Simulation summary

- reaction RuO(dmpd)* → RuO* + dmpd* on Ru(10-11), dmpd: 2,4-dimethylpentadienyl: harmonic transition-state theory on r2SCAN+rVV10//rev-vdW-DF2 (remark: the same calculation in rev-vdW-DF2 missed its lab check on barriers) log10 of the rate constant of the forward reaction in s⁻¹ at 200 °C 8.4, log10 of the rate constant of the forward reaction in s⁻¹ at 300 °C 9.2, log10 of the rate constant of the forward reaction in s⁻¹ at 400 °C 9.8, log10 k_b (s⁻¹ per site, unit coverages) at 300 °C 5.5
- CH3N(C)CHCN(CH)CH3 + O → CH3N(C)CHCN(C)CH3 + OH reaction with all species adsorbed on Co(0001): harmonic transition-state theory on rev-vdW-DF2 (remark: this method missed its lab check on barriers) common logarithm of the rate constant of the forward reaction in s⁻¹ per site, at 200 °C and unit coverages 2.9, common logarithm of the rate constant of the forward reaction in s⁻¹ per site, at 300 °C and unit coverages 4.6, common logarithm of the rate constant of the forward reaction in s⁻¹ per site, at 400 °C and unit coverages 5.9, log10 k_b (s⁻¹ per site, unit coverages) at 300 °C 4.2
- CH3CCH + O → CH3CC + OH reaction with all species adsorbed on Mo(321): harmonic transition-state theory on r2SCAN+rVV10//rev-vdW-DF2 (remark: the same calculation in rev-vdW-DF2 missed its lab check on barriers) common logarithm of the rate constant of the forward reaction in s⁻¹ per site, at 200 °C and unit coverages -2.4, common logarithm of the rate constant of the forward reaction in s⁻¹ per site, at 300 °C and unit coverages 0.3, common logarithm of the rate constant of the forward reaction in s⁻¹ per site, at 400 °C and unit coverages 2.3, log10 k_b (s⁻¹ per site, unit coverages) at 300 °C 3.7
- CH3NH2* → CH3* + NH2* on Al/Ir-terminated IrAl(110): harmonic transition-state theory on r2SCAN+rVV10//rev-vdW-DF2 (remark: the same calculation in rev-vdW-DF2 missed its lab check on barriers) log10 of the rate constant of the forward reaction in s⁻¹ at 200 °C -7.7, log10 of the rate constant of the forward reaction in s⁻¹ at 300 °C -3.8, log10 of the rate constant of the forward reaction in s⁻¹ at 400 °C -1.1, log10 k_b (s⁻¹ per site, unit coverages) at 300 °C -5.4, log10 of the reactive sticking probability at 300 °C -9.9
- reaction Co(Me-amd)2* → Co(CH3NC(CH2)NCH3)(Me-amd)* + H* on Si-terminated CoSi2(111), Me-amd: N,N'-dimethylacetamidinate: harmonic transition-state theory on optB88-vdW//rev-vdW-DF2 (remark: the same calculation in rev-vdW-DF2 missed its lab check on barriers) log10 of the rate constant of the forward reaction in s⁻¹ at 200 °C 5.5, log10 of the rate constant of the forward reaction in s⁻¹ at 300 °C 6.7, log10 of the rate constant of the forward reaction in s⁻¹ at 400 °C 7.5, log10 k_b (s⁻¹ per site, unit coverages) at 300 °C 5.3, log10 of the reactive sticking probability at 300 °C 0.0
- MoO2(NH3)Br(ad) → MoO2(HBr)(NH2)(ad) step on the Mo/N termination of β-Mo2N(001): harmonic transition-state theory on optB88-vdW//rev-vdW-DF2 (remark: the same calculation in rev-vdW-DF2 missed its lab check on barriers; only an estimate, as no saddle converged) log10 of the rate constant of the forward reaction in s⁻¹ at 200 °C -26.3, log10 of the rate constant of the forward reaction in s⁻¹ at 300 °C -19.2, log10 of the rate constant of the forward reaction in s⁻¹ at 400 °C -14.2, base-10 logarithm of the reverse reaction rate constant in s⁻¹ at 300 °C -8.1
- the reaction RuCl(CO)3* + AlH3Cl* → RuHCl(CO)3* + AlH2Cl* on Al-terminated RuAl(100): harmonic transition-state theory on RPBE//rev-vdW-DF2 (remark: only an estimate, as no saddle converged) common logarithm of the rate constant of the forward reaction in s⁻¹ per site, at 200 °C and unit coverages 5.3, common logarithm of the rate constant of the forward reaction in s⁻¹ per site, at 300 °C and unit coverages 7.0, common logarithm of the rate constant of the forward reaction in s⁻¹ per site, at 400 °C and unit coverages 8.2, log10 k_b (s⁻¹ per site, unit coverages) at 300 °C 8.3
- Cp–SiH bond scission in adsorbed cyclo[CH(SiH)CHCHCHCH] on Ni-terminated δ-Ni2Si(100) (both fragments adsorbed, axes b < a < c): harmonic transition-state theory on RPBE//rev-vdW-DF2 log10 of the rate constant of the forward reaction in s⁻¹ at 200 °C 7.2, log10 of the rate constant of the forward reaction in s⁻¹ at 300 °C 8.4, log10 of the rate constant of the forward reaction in s⁻¹ at 400 °C 9.2, log10 k_b (s⁻¹ per site, unit coverages) at 300 °C 7.8
- reaction acac* → CH3C(CH)O* + CH3CO* on Al/Co-terminated CoAl(110), acac: acetylacetonate: harmonic transition-state theory on r2SCAN+rVV10//rev-vdW-DF2 (remark: the same calculation in rev-vdW-DF2 missed its lab check on barriers; the slab's lower magnetic state isn't used) log10 of the rate constant of the forward reaction in s⁻¹ at 200 °C 5.2, log10 of the rate constant of the forward reaction in s⁻¹ at 300 °C 6.7, log10 of the rate constant of the forward reaction in s⁻¹ at 400 °C 7.7, log10 k_b (s⁻¹ per site, unit coverages) at 300 °C 4.5
- CH3C(N)CH2O(ads) → CH3C(N)CHO(ads) + H(ads) on the Cu(111) surface: harmonic transition-state theory on RPBE//rev-vdW-DF2 log10 of the rate constant of the forward reaction in s⁻¹ at 200 °C 3.0, log10 of the rate constant of the forward reaction in s⁻¹ at 300 °C 4.7, log10 of the rate constant of the forward reaction in s⁻¹ at 400 °C 5.9, log10 k_b (s⁻¹ per site, unit coverages) at 300 °C 4.4
- Ir(acac)2* → Ir(CH3C(O)CC(CH3)O)(acac)* + H* on Ir(211), acac: acetylacetonate: harmonic transition-state theory on r2SCAN+rVV10//rev-vdW-DF2 (remark: the same calculation in rev-vdW-DF2 missed its lab check on barriers) log10 of the rate constant of the forward reaction in s⁻¹ at 200 °C 7.5, log10 of the rate constant of the forward reaction in s⁻¹ at 300 °C 8.6, log10 of the rate constant of the forward reaction in s⁻¹ at 400 °C 9.3, log10 k_b (s⁻¹ per site, unit coverages) at 300 °C 1.0
- Al(CH3)3F(ads) → Al(CH3)2F(ads) + CH3(ads) on γ-TiAl(110) with Al termination: harmonic transition-state theory on optB88-vdW//rev-vdW-DF2 (remark: the same calculation in rev-vdW-DF2 missed its lab check on barriers) log10 of the rate constant of the forward reaction in s⁻¹ at 200 °C 9.7, log10 of the rate constant of the forward reaction in s⁻¹ at 300 °C 10.1, log10 of the rate constant of the forward reaction in s⁻¹ at 400 °C 10.4, log10 k_b (s⁻¹ per site, unit coverages) at 300 °C 8.3
- CH3C* -> CH3* + C* at the Si-terminated tetragonal WSi2 (112) surface: harmonic transition-state theory on optB88-vdW//rev-vdW-DF2 (remark: the same calculation in rev-vdW-DF2 missed its lab check on barriers) log10 of the rate constant of the forward reaction in s⁻¹ at 200 °C -10.2, log10 of the rate constant of the forward reaction in s⁻¹ at 300 °C -6.1, log10 of the rate constant of the forward reaction in s⁻¹ at 400 °C -3.1
- the reaction Al(CH3)ClF* → AlClF* + CH3* on Al-terminated Al3Ta(110): harmonic transition-state theory on r2SCAN+rVV10//rev-vdW-DF2 (remark: the same calculation in rev-vdW-DF2 missed its lab check on barriers) log10 of the rate constant of the forward reaction in s⁻¹ at 200 °C 2.3, log10 of the rate constant of the forward reaction in s⁻¹ at 300 °C 4.0, log10 of the rate constant of the forward reaction in s⁻¹ at 400 °C 5.2, log10 k_b (s⁻¹ per site, unit coverages) at 300 °C 10.6, log10 of the reactive sticking probability at 300 °C 0.0
- CH2OH* → CH2* + OH* on Si-terminated NiSi2(111): harmonic transition-state theory on optB88-vdW//rev-vdW-DF2 (remark: the same calculation in rev-vdW-DF2 missed its lab check on barriers) log10 of the rate constant of the forward reaction in s⁻¹ at 200 °C 4.8, log10 of the rate constant of the forward reaction in s⁻¹ at 300 °C 6.2, log10 of the rate constant of the forward reaction in s⁻¹ at 400 °C 7.1, log10 k_b (s⁻¹ per site, unit coverages) at 300 °C -2.6
- CH2CHCH* → C2H2* + CH2* over the Si-terminated (011) facet of IrSi (b < a < c): harmonic transition-state theory on r2SCAN+rVV10//rev-vdW-DF2 (remark: the same calculation in rev-vdW-DF2 missed its lab check on barriers) log10 of the rate constant of the forward reaction in s⁻¹ at 200 °C -3.3, log10 of the rate constant of the forward reaction in s⁻¹ at 300 °C -0.5, log10 of the rate constant of the forward reaction in s⁻¹ at 400 °C 1.5, log10 k_b (s⁻¹ per site, unit coverages) at 300 °C 2.9
- CH2CHC(O)CHCCHC + O → CHCHC(O)CHCCHC + OH reaction with all species adsorbed on Ni(111): harmonic transition-state theory on RPBE//rev-vdW-DF2 common logarithm of the rate constant of the forward reaction in s⁻¹ per site, at 200 °C and unit coverages -2.4, common logarithm of the rate constant of the forward reaction in s⁻¹ per site, at 300 °C and unit coverages 0.3, common logarithm of the rate constant of the forward reaction in s⁻¹ per site, at 400 °C and unit coverages 2.2, log10 k_b (s⁻¹ per site, unit coverages) at 300 °C 3.1
- *SiH3I → *SiH3 + *I on C54-TiSi2(111) (Si-terminated): harmonic transition-state theory on rev-vdW-DF2 (remark: this method missed its lab check on barriers; a pose with a barely broken bond is lower; it probably has a faster way to split) log10 of the rate constant of the forward reaction in s⁻¹ at 200 °C 9.7, log10 of the rate constant of the forward reaction in s⁻¹ at 300 °C 10.1, log10 of the rate constant of the forward reaction in s⁻¹ at 400 °C 10.4
- WO(C2H4)Cl3* fragmentation step giving WOCl3* + C2H4* on an W(110) slab: harmonic transition-state theory on rev-vdW-DF2 (remark: this method missed its lab check on barriers; a bond is so stretched that an adsorbate may be little more than its pieces; the barrier may be far too high, as the path may not begin at the reactant's lowest pose; only an estimate, as no saddle converged) log10 of the rate constant of the forward reaction in s⁻¹ at 200 °C 1.3, log10 of the rate constant of the forward reaction in s⁻¹ at 300 °C 3.8, log10 of the rate constant of the forward reaction in s⁻¹ at 400 °C 5.6
- decomposition of adsorbed Ta(HN(CH3)2)(NH) to adsorbed Ta(NH) and HN(CH3)2 on the nitrogen-terminated (10-11) surface of ε-TaN: harmonic transition-state theory on optB88-vdW//rev-vdW-DF2 (remark: the same calculation in rev-vdW-DF2 missed its lab check on barriers; the barrier may be too low, as DFT didn't follow the whole path; the barrier may be far too high, as the path may not begin at the reactant's lowest pose) log10 of the rate constant of the forward reaction in s⁻¹ at 200 °C 0.9, log10 of the rate constant of the forward reaction in s⁻¹ at 300 °C 3.0, log10 of the rate constant of the forward reaction in s⁻¹ at 400 °C 4.5, log10 k_b (s⁻¹ per site, unit coverages) at 300 °C 0.9
- splitting of surface-bound MoI into adsorbed molybdenum and iodine atoms on Si-terminated tetragonal MoSi2(112): harmonic transition-state theory on RPBE//rev-vdW-DF2 log10 of the rate constant of the forward reaction in s⁻¹ at 200 °C 3.7, log10 of the rate constant of the forward reaction in s⁻¹ at 300 °C 5.2, log10 of the rate constant of the forward reaction in s⁻¹ at 400 °C 6.2, log10 k_b (s⁻¹ per site, unit coverages) at 300 °C 11.5
- the reaction RuCl2(CO)* → RuCl2* + CO* on Ru/Si-terminated CsCl-type RuSi(110): harmonic transition-state theory on r2SCAN+rVV10//rev-vdW-DF2 (remark: the same calculation in rev-vdW-DF2 missed its lab check on barriers) log10 of the rate constant of the forward reaction in s⁻¹ at 200 °C 0.5, log10 of the rate constant of the forward reaction in s⁻¹ at 300 °C 2.6, log10 of the rate constant of the forward reaction in s⁻¹ at 400 °C 4.1, log10 k_b (s⁻¹ per site, unit coverages) at 300 °C 1.0
- splitting of chemisorbed SiBrI into adsorbed SiBr and an iodine adatom on Si-terminated TaSi2(10-12): harmonic transition-state theory on rev-vdW-DF2 (remark: this method missed its lab check on barriers) log10 of the rate constant of the forward reaction in s⁻¹ at 200 °C 12.4, log10 of the rate constant of the forward reaction in s⁻¹ at 300 °C 12.4, log10 of the rate constant of the forward reaction in s⁻¹ at 400 °C 12.4
- the reaction AlF* → Al* + F* on Al-terminated Al3Ti(110): harmonic transition-state theory on optB88-vdW//rev-vdW-DF2 (remark: the same calculation in rev-vdW-DF2 missed its lab check on barriers) log10 of the rate constant of the forward reaction in s⁻¹ at 200 °C 5.2, log10 of the rate constant of the forward reaction in s⁻¹ at 300 °C 6.5, log10 of the rate constant of the forward reaction in s⁻¹ at 400 °C 7.4, log10 k_b (s⁻¹ per site, unit coverages) at 300 °C 9.7, log10 of the reactive sticking probability at 300 °C 0.0